DFT results

Within HSE06 (relaxed in HSE06), one extra H2O molecule (intact or dissociated into two OH groups) in low-density a-InGaZnO4 (4.75 g/cm³) (at a site beside a void where it rests at charge 0 as two hydroxyls, with O bonded to Zn at 2.01 Å, In at 2.29 Å, In at 2.30 Å, and O bonded to Ga at 1.91 Å, In at 2.35 Å, Fermi level at the conduction band minimum, against water vapour) (remark: a learned potential made the glass; not checked against measurements, and a related check on crystals missed; without dispersion; one site in one model) is found to have a formation energy (charge 0) of -1.27 eV.
Within r²SCAN+rVV10//rev-vdW-DF2, CH3CHCHCH2 adsorbed on Rh(111) (remark: the same calculation in rev-vdW-DF2 missed its lab check; the slab's lower magnetic state isn't used) is found to have a formation energy (against CH4(g) and H2(g)) of 2.29 eV.
Within rev-vdW-DF2, SiI on the Si-terminated C49-TiSi2(021) surface (a < c < b) (remark: this method missed its lab check) is found to have a formation energy (against SiH4(g), HI(g) and H2(g)) of -1.62 eV.
amorphous indium zinc oxide (2:1 In:Zn) with one O replaced by N (O site with O–In bonds of 2.05, 2.11 and 2.13 Å before defect formation, ε_F at the CBM, μ = ½E(N2) and ½E(O2)) was studied in DD-PBE0 (remark: a learned potential made the glass; not checked against measurements, and a related check on crystals missed; a single hole may be bound too weakly; one site in one model), where its formation energy (charge 0) equals 4.48 eV.
Within RPBE//rev-vdW-DF2, SiF2N(CH3)2 adsorbed on Si-terminated IrSi(011) (axes b < a < c) (remark: the same calculation in rev-vdW-DF2 missed its lab check) is found to have a formation energy (against CH4(g), NH3(g), SiH4(g), HF(g) and H2(g)) of -1.64 eV.
Mo(cyclo[CCHCHCHCH])Cp adsorbed on Mo(110) was studied in rev-vdW-DF2 (remark: this method missed its lab check), where its formation energy (against Mo(s), CH4(g) and H2(g)) equals 8.36 eV.
NH adsorbed on Al-terminated γ-TiAl(110) was studied in rev-vdW-DF2 (remark: this method missed its lab check), where its formation energy (against NH3(g) and H2(g)) equals -1.08 eV.
CCHC(C)CHCHCC adsorbed on Ru(0001) precovered with 2.0 CN per nm² (1.02 nm² cell) was studied in rev-vdW-DF2 (remark: this method missed its lab check on clean surfaces), where its formation energy (against CH4(g) and H2(g)) equals 8.53 eV and its change in adsorption energy from the clean surface (positive if weaker) equals 0.31 eV.